DFT results

Task: estimate the r2SCAN+D3(BJ) result for Ru at the Cu position in chalcopyrite-type CuPN₂ (on 1 of 8 sublattice sites).
Answer: net spin moment of the cell 3 μB and largest spin moment on one atom 1.822 μB

Task: estimate the EV93 result for As at the Ti position in ilmenite-type zinc metatitanate (on 1 of 8 sublattice sites).
Answer: net spin moment of the cell 0.996 μB and largest spin moment on one atom 0.243 μB

Task: estimate the r²SCAN result for Si at the O position (site 3 of 3) in double perovskite MgLa₂TiO₆ (on 1 of 24 sublattice sites).
Answer: net spin moment of the cell 2 μB and largest spin moment on one atom 0.615 μB

Q: What does B1WC give for Sb substituting for Se (site 3 of 3) in ZrSn2Se6 (P-3m1) (1 in 24) (remark: doubtful)?
A: The net spin moment of the cell is 1 μB and the largest spin moment on one atom is 0.325 μB.

Q: What does LDA give for In substituting for Si in CaAlSiO4F (C2/c) (1 in 4)?
A: The net spin moment of the cell is 1 μB and the largest spin moment on one atom is 0.381 μB.

Task: estimate the LDA result for In at the Be position in Be₂Zn₂STe₃ (P4̄m2) (on 1 of 8 sublattice sites) (remark: doubtful).
Answer: net spin moment of the cell 0.108 μB and largest spin moment on one atom 0.026 μB

Task: estimate the PBEsol result for Ge at the Li position (site 2 of 2) in hexagonal lithium peroxide (P6₃/mmc) (on 1 of 16 sublattice sites).
Answer: net spin moment of the cell 3 μB and largest spin moment on one atom 0.305 μB

Task: estimate the PBEsol result for Nb at the Sb position in tellurantimony (antimony telluride) (on 1 of 14 sublattice sites).
Answer: net spin moment of the cell 1.948 μB and largest spin moment on one atom 1.665 μB

Task: estimate the PBEsol result for Ge substituting for Ga in ZnGa2Se4 (P-42m) (1 in 8) (remark: doubtful).
Answer: net spin moment of the cell 0.482 μB and largest spin moment on one atom 0.075 μB

Task: estimate the GAM result for Bi at the Te position (site 4 of 4) in Zn₂SeTe (P3m1) (on 1 of 12 sublattice sites) (remark: doubtful: the moment doesn't fit the electron count, so bands are partly filled on this k-mesh).
Answer: net spin moment of the cell 0.556 μB and largest spin moment on one atom 0.125 μB

Task: estimate the r²SCAN result for Fe at the Pt position in a sheet of platinum disulfide (dopant: Fe, 25%).
Answer: net spin moment of the cell 2 μB and largest spin moment on one atom 2.141 μB

Q: What does TASK give for Re substituting for Mg in wolframite-type MgMoO4 (P2/c) (1 in 4) (remark: doubtful: the moment doesn't fit the electron count, so bands are partly filled on this k-mesh)?
A: The net spin moment of the cell is 2.17 μB and the largest spin moment on one atom is 2.372 μB.

Task: estimate the r²SCAN result for W substituting for As (6-fold site) in α-As2Te3 (C2/m) (1 in 12).
Answer: net spin moment of the cell 3 μB and largest spin moment on one atom 1.904 μB

Q: What does PBEsol give for Fe at the Al position (site 1 of 2) in In₄Al₂P₃As₃ (P3m1) (on 1 of 8 sublattice sites) (remark: doubtful: the moment doesn't fit the electron count, so bands are partly filled on this k-mesh)?
A: The net spin moment of the cell is 4.559 μB and the largest spin moment on one atom is 3.293 μB.

Task: estimate the AM05 result for Sb at the Ti position in n = 2 Ruddlesden–Popper Sr₃Ti₂O₇ (on 1 of 8 sublattice sites) (remark: doubtful).
Answer: net spin moment of the cell 0.001 μB and largest spin moment on one atom 0.001 μB

Q: What does BEEF-vdW give for Se at the F position in a sheet of uranyl fluoride (on 1 of 14 sublattice sites)?
A: The net spin moment of the cell is 1 μB and the largest spin moment on one atom is 0.515 μB.

Q: What does PBEsol give for the neutral Cl vacancy in Cs₂SnCl₂I₂ (I4/mmm) (35-site supercell) (remark: doubtful)?
A: The net spin moment of the cell is 0.498 μB and the largest spin moment on one atom is 0.070 μB.

Task: estimate the r²SCAN result for Ta at the Ce position in a sheet of CeH₂P₂O₆ (on 1 of 4 sublattice sites).
Answer: net spin moment of the cell 1 μB and largest spin moment on one atom 0.332 μB

Q: What does BEEF-vdW give for Au at the W position in WAlO₄ (C2/m) (on 1 of 6 sublattice sites)?
A: The net spin moment of the cell is 1 μB and the largest spin moment on one atom is 0.501 μB.

Q: What does rev-vdW-DF2 give for Ta at the Hf position (next to 3 S and 3 Se) in Hf₂SSe₃ (P3m1) (on 1 of 8 sublattice sites) (remark: doubtful: the moment doesn't fit the electron count, so bands are partly filled on this k-mesh)?
A: The net spin moment of the cell is 0.737 μB and the largest spin moment on one atom is 0.312 μB.

Q: What does rVV10 give for the neutral vanadium vacancy (8-fold site) in trivanadium heptoxide (Pmmn) (40-site supercell)?
A: The net spin moment of the cell is 1 μB and the largest spin moment on one atom is 0.709 μB.

Q: What does r²SCAN give for Ni at the Co position in Co₃CuS₈ (R3̄) (on 1 of 6 sublattice sites) (remark: doubtful)?
A: The net spin moment of the cell is 5.001 μB.

Q: What does optB86b-vdW give for a neutral Ge vacancy in α-cristobalite GeO2 (P41212) (24-atom cell)?
A: The net spin moment of the cell is 4 μB and the largest spin moment on one atom is 0.797 μB.

Task: estimate the r²SCAN result for the neutral Cu vacancy in CuFeBr₂I₂ (C2) (30-site supercell) (remark: not the ground state).
Answer: net spin moment of the cell 24 μB and largest spin moment on one atom 3.692 μB

Task: estimate the r²SCAN result for In substituting for Ge in Ge3Si3N8 (R3) (1 in 6).
Answer: net spin moment of the cell 1 μB and largest spin moment on one atom 0.439 μB

Task: estimate the PBEsol result for Zn at the Si position (next to 6 Ca and 3 Sr) in SrCaSi (P31m) (on 1 of 9 sublattice sites) (remark: doubtful: the moment doesn't fit the electron count, so bands are partly filled on this k-mesh).
Answer: net spin moment of the cell 1.898 μB and largest spin moment on one atom 0.150 μB

Q: What does TASK give for Se at the Br position in PtBr₂I₂ (C2/m) (on 1 of 10 sublattice sites)?
A: The net spin moment of the cell is 0.998 μB and the largest spin moment on one atom is 0.617 μB.

Task: estimate the r²SCAN result for neutral antisite Na on the In sublattice in NaCd₂InS₄ (I4̄2m) (32-site supercell).
Answer: net spin moment of the cell 1.926 μB and largest spin moment on one atom 0.276 μB

Q: What does PBEsol+U give for neutral antisite Cu on the B sublattice (site 2 of 4) in Li₆CuB₄O₁₀ (P1) (42-site supercell)?
A: The net spin moment of the cell is 2 μB and the largest spin moment on one atom is 0.667 μB.

Task: estimate the BLYP result for a neutral H interstitial defect in copper(I) tetraiodomercurate(II) (P4̄2m) (28-site supercell).
Answer: net spin moment of the cell 1 μB and largest spin moment on one atom 0.224 μB

Task: estimate the HSE06 result for C at the S position in rock-salt cadmium sulfide (on 1 of 16 sublattice sites) (remark: doubtful).
Answer: net spin moment of the cell 1.998 μB and largest spin moment on one atom 0.596 μB

Q: What does SCAN+rVV10 give for In at the Sn position in SnGeO₂ (P4/nmm) (on 1 of 8 sublattice sites)?
A: The net spin moment of the cell is 0.925 μB and the largest spin moment on one atom is 0.189 μB.